Simulation summary

- (-111)-oriented monoclinic ZrO2 after surface hydroxylation (4.5 × 10¹⁴ OH/cm² in bridging sites), surface Zr atom (bonded to 6 O, and to O of the adsorbate; 1.2 Å below the adsorbate-free surface's top heavy atom) beside intact adsorbed AlMe2(OiPr), adsorbed at an areal density of 0.75/nm²: r2SCAN+rVV10 (remark: a bond of the surface opens) distance from Zr to its nearest bonded O neighbour 2.07 angstrom, distance from Zr to its farthest bonded O neighbor 2.22 angstrom, r(Zr_surf–O_ads) 2.22 angstrom